Benchmark for LuAlO3 perovskite

### Lattice thermal conductivity at 300 K
| source | value | notes |
|---|---|---|
| lab | 11 W/(m K) | thermal conductivity, perovskite, 298 K, undoped, average of literature values |
| Boltzmann equation in the hybrid HSE06 | 10.6 W/(m K) | calculated |
| Boltzmann equation in r2SCAN | 11.11 W/(m K) | calculated |
| Boltzmann equation in the hybrid HSE06, by the Boltzmann equation in HSE06 | 10.61 W/(m K) | calculated |
| r2SCAN meta-GGA | 11 W/(m K) | calculated |
| Boltzmann equation in PET-MAD, on a structure that the potential relaxed and DFT didn't, by the Boltzmann equation in a learned potential | 9.92 W/(m K) | calculated |

### Density
| source | value | notes |
|---|---|---|
| lab | 8.3 g/cm³ | perovskite, single crystal, Ce-activated |
| lab | 8.34 g/cm³ | perovskite, single crystal |
| lab | 8.4 g/cm³ | 298 K, Ce-activated |
| PBE0 | 8.36 g/cm³ | calculated |
| HSEsol | 8.54 g/cm³ | calculated |
| HSE06 hybrid DFT | 8.36 g/cm³ | calculated |
| r2SCAN+rVV10 | 8.43 g/cm³ | calculated |
| r2SCAN+D4 | 8.43 g/cm³ | calculated |
| DFT (PBE) | 8.12 g/cm³ | calculated |
| DFT (PBEsol) | 8.39 g/cm³ | calculated |
| SCAN | 8.42 g/cm³ | calculated |
| r2SCAN+D3 | 8.45 g/cm³ | calculated |
| r2SCAN meta-GGA | 8.37 g/cm³ | calculated |